Simulation summary

## In₂O₃ in the amorphous state, In atom (bonded to 6 O; 3.08 Å from the defect) at two interstitial H from a split H2 (charge 0; as one H on metal and a hydroxyl; the metals nearest to either H are In at 1.9 Å, In at 2.1 Å, In at 2.6 Å, In at 2.6 Å and In at 3.1 Å)
HSE06 on r2SCAN geometries results
remark: such values missed their lab check, which had only other elements; a learned potential made the glass; includes a lasting rearrangement of the glass
¹¹⁵In nuclear quadrupole coupling constant (C_Q): -233 MHz

## reaction CoCp(CO)2(g) + 4 SiH3Cl(g) → CoSi2(s) + CpH(g) + 2 SiCl2(g) + 2 CO(g) + 11/2 H2(g)
ωB97M(2) with measured sublimation enthalpies and rev-vdW-DF2's formation energy of the solid results
remark: the same calculation in ωB97M-V missed its lab check
enthalpy of reaction at 298 K: 4.10 eV

## initially bare anatase TiO₂(001) after replacing 0.8 O per nm² with S, periodic surface cell, 1.28 nm² in area
HSE06//r2SCAN+rVV10 results
remark: the starting surface has a lower form
ΔE_vac vs. the unmodified surface (referenced to the potential deep in the slab): 0.37 eV

## layered hexagonal phase of GaN containing beryllium at 8.33% and hafnium at 8.33% of the cation sites, constrained to stay flat, fully relaxed, single Ga₄₀Be₄Hf₄N₄₈ SQS
r2SCAN+rVV10 results
volume per cation: 22.33 Å^3
axial ratio c/a: 1.440

## zincblende CdTe (space group F-43m, No. 216), Os(Cd) center, N↑ − N↓ equivalent to 0 μB at q = +2 and 1 μB at q = +1
DD-r2SCAN results
generalized coordinate change ΔQ, charge states +2/+1: 5.33 amu^½ Å
maximum displacement of any atom between the q = +2 and q = +1 geometries: 0.18 angstrom

## HfF₄(100), top Hf atom (originally bonded to 6 F) carrying 4 NH2 (the surface has 4 F fewer), periodic surface cell, 1.52 nm² in area
r2SCAN+rVV10 results
atoms-in-molecules (AIM) Bader charge of Hf: 2.69 e
Σq_Bader over the ligands: -2.28 e
Δz of the Hf atom (positive outward): 0.09 angstrom
shortest Hf–surface bond length: 2.09 angstrom
residual coordination number of the Hf atom to the surface: 2

## wurtzite GaN (space group P6₃mc, No. 186), Li(Ga)–Sc(Ga) center, charge -2, atom: N with 2 Ga at 1.87 Å, 1 Sc at 1.98 Å and 1 Li at 2.04 Å, 2.0 Å from the defect
r2SCAN ΔSCF results
remark: such values missed their lab check
N 1s core-level shift (CLS) referenced to the ideal bulk crystal: -2.16 eV
N 1s BE shift due to initial-state effects, relative to the perfect lattice: -2.22 eV
ΔEB(N 1s) due to final-state effects (vs. the pristine host): 0.06 eV

## ordered Ga₀.₂₅Al₀.₇₅P (space group P-43m, No. 215), Cr(Ga) center, ordered alloy, chemical potentials referenced to the elemental phases
r2SCAN with HSE06 band edges results
remark: not checked against measurements
ΔHf (EF = E_VBM + Eg/2): 1.54 eV
thermodynamically stable charge state at EF = E_VBM + Eg/2: 0.00 e

## RuCl₄ adsorbed on the Al-terminated RuAl(100) surface precovered with 14.9 Al atoms/nm², slab area 1.07 × 10⁻¹⁴ cm² per cell
rev-vdW-DF2 results
remark: an adsorbed state may be short-lived; the layer is metastable
shortest Ru–Al bond length between adsorbate and surface: 2.52 angstrom
shortest Cl–Al bond length between adsorbate and surface: 2.24 angstrom
longest Ru–Cl bond in the adsorbed species: 2.45 angstrom

## Ir(111) with no preadsorbed species, band of the bend of IrH bonded to 9 Ir (the higher in wavenumber of 2 such; one mode per cell) at the reacting site before the step C5H5* + H* → CpH (earlier: CpH dissociates at a bond to H), computational cell 1.0 nm² in area
GGA-PBEsol results
remark: not checked against measurements
IIR per cell (E ⊥ surface): 0.1 km/mol

## a-In–Ga–Zn–O with cation ratio In:Ga:Zn = 1:1:4, O atom (bonded to 4 Zn; 3.42 Å from the defect) at interstitial H (charge -1; as a hydroxyl; nearest metals Zn at 2.5 Å, Zn at 2.5 Å, Zn at 2.5 Å, Zn at 2.8 Å and Ga at 3.2 Å)
r²SCAN results
remark: such values missed their lab check; a learned potential made the glass; it may ionize in a larger cell; metals trap two of the electrons, and in HSE06 such forms are almost never as stable as charge +1; the sign means little, as η is near 1
nuclear quadrupole coupling constant C_Q of ¹⁷O: 2.42 MHz
electric-field-gradient (EFG) asymmetry η: 0.91

## acetic acid adsorbed on fluorinated α-Al2O3(1-102), with 8.2 terminal F and 8.2 bridging F per nm², undissociated, 0.82 molecules/nm²
r2SCAN+rVV10 results
remark: the surface is metastable, as it has a lower form; a bond of the surface opens
deformation energy of the substrate: 1.32 eV
ΔE_def of the adsorbate: 0.26 eV
E_int between the deformed adsorbate and surface: -4.09 eV
Ec^nl contribution to E_ads: -0.26 eV

## C_O point defect close to the interface of amorphous Al₂O₃ on amorphous InGa₃Zn₂O₈, in the amorphous InGa₃Zn₂O₈, 1.0 Å away from interface 1
r²SCAN results
remark: one site in one model; a metastable level in HSE06; the glass itself may hold the carrier; a nearby site is lower; a lower state of another sort isn't counted; includes a wider rearrangement of the stack; an unsure charge correction; the same calculation in HSE06 missed its lab check
ε(+4/+3) − E_VBM, a-InGa₃Zn₂O₈: 1.64 eV

## bare MgO(100), ordered monolayer of the amine C6H7N (R-NH2 → RNH2*, R = phenyl), 3.79 molecules per nm², 2 per cell
optB88-vdW on rev-vdW-DF2 geometries results
remark: not checked against measurements
average reaction energy per adsorbate (uncoated surface and gas as reference, negative = favourable): -1.12 eV

## 5-coordinated surface site of GaF₃ (01-12), reaction Ga* + F* + Hacnac(g) → Ga(acnac)* + HF(g) (acnac = 4-iminopent-2-en-2-olate) at a top Ga atom (originally bonded to 5 F), periodic surface cell, 2.01 nm² in area
ωB97M-V//r2SCAN+rVV10 results
remark: not checked against measurements
reaction energy ΔE for taking up the ligand: -1.39 eV

## ordered Ga₀.₈₇₅Al₀.₁₂₅As (space group F-43m, No. 216), Nb(Al) center, atomically ordered alloy
HSE results
upper limit of the stable charge-state range: 1 e
lowest thermodynamically stable charge state: 0.00 e

## SiO2 on Si0.75Ge0.25(001) strained to Si, O atom (bonded to 2 Si at 1.59 to 1.70 Å with an angle of 163°; 2.4 Å from the defect's centre; 0.4 Å into the Si0.75Ge0.25 from the interface) at a Ge vacancy (charge -1; spin moment 1 μB; 2.1 Å into the Si0.75Ge0.25 from the interface) in a stack
r2SCAN ΔSCF on HSE06 geometries results
remark: atoms' shifts narrowly missed their lab check; one small model of the interface; the alloy is an ordered stand-in; the mean of any spin-split line; includes this model's interface dipole
ΔEB(O 1s) referenced to the average line position inside the a-SiO₂ layer without the defect: -2.14 eV

## hexagonal La₂O₃, Al(La)–N(O) center, charge +2, at a 4-fold site of O, C1 symmetry, local vibrational mode: the 2nd highest of 5
r²SCAN results
fractional contribution of the defect's aluminum atom to the kinetic energy of the mode: 0.44
kinetic energy distribution (KED) fraction for the more strongly contributing of 2 O atoms located 1.78 Å from the defect Al: 0.28
proportion of the vibrational mode's kinetic energy carried by an O neighbour 1.78 Å away from the Al of the defect (lesser share of 2 such neighbours): 0.23
angle of the mode eigenvector to the crystallographic c axis at the defect's aluminum atom: 84 degrees

## reaction Ru(dmbd)(CO)3* → Ru(dmbd)(CO)2* + CO* on Ru(0001) precovered with 3.8 NH per nm², 1.59 nm² cell, dmbd: 2,3-dimethylbutadiene
harmonic transition-state theory on rev-vdW-DF2 results
remark: this method missed its lab check on clean surfaces' barriers; a ligand is bound by another atom than usual; may be too fast, as any rise to the separated fragments isn't counted
log10 of the forward rate coefficient in s⁻¹ at 200 °C: 10.4
log10 of the forward rate coefficient in s⁻¹ at 300 °C: 10.9
log10 of the forward rate coefficient in s⁻¹ at 400 °C: 11.3

## reaction CH4* → CH3* + H* on Al-terminated γ-TiAl(110) precovered with 10.2 CH3 per nm², slab area 1.37 × 10⁻¹⁴ cm² per cell
harmonic transition-state theory on RPBE//rev-vdW-DF2 results
remark: the surface itself rearranges; the layer rearranges into a lower form than its reference; the layer has a lower arrangement that the search missed; counts from the reactant's rearranged layer; may include a further rebuilding of the surface
log10 of the forward rate coefficient in s⁻¹ at 200 °C: -21.3
log10 of the forward rate coefficient in s⁻¹ at 300 °C: -16.0
log10 of the forward rate coefficient in s⁻¹ at 400 °C: -12.2

## reaction [CH3][N]1[Si]2[N]([CH3])[C]12[CH3]* → cyclo[C(CH3)N(CH3)SiN(CH3)]* on Ni/Si-terminated NiSi(010) (axes b < a < c)
optB88-vdW//rev-vdW-DF2 results
remark: the same calculation in rev-vdW-DF2 missed its lab check; further bonds break past the saddle
Ea from the adsorbed reactant: 0.31 eV

## Zn₂SnO₄ (P₄₁₂₂), with 6.25% of Zn replaced by Ti (1.5 × 10^21 cm^-3), neutral dopants in a periodic supercell, site with 6 O neighbours, lattice fixed at the undoped host's r2SCAN values, site symmetry 2
r²SCAN results
remark: not checked against measurements
mean linear eigenstrain of the cell: 0.340 %
Δc/c upon cell relaxation: 0.224 %
basal-plane strain upon cell relaxation: 0.398 %
fractional lattice constant change divided by dopant number density: 2.21 Å^3
theoretical ΔEg from dopant-induced strain only: -0.039 eV

## α-quartz SiO₂(10-10) with 7.6 vicinal silanols per nm², band of the bend of OH bonded to Hf and Si (the lower in wavenumber of 2 such; one mode per cell) at the reacting site after the step O-H* + HfCl4 → O-HfCl3* + HCl, computational cell 1.3 nm² in area
r2SCAN+rVV10 results
remark: the product may have lower forms
participation of the named motion in the band: 72 %

## gas-phase ligand-exchange reaction ZnCl₂ + SiH₂I₂ → ZnClI + SiH₂ClI
PW6B95-D3(BJ)//ωB97X-D3(BJ) results
remark: not checked against measurements
H(TS) − H(separated reactants) at 298 K on the singlet (S = 0) surface: 28.2 kJ/mol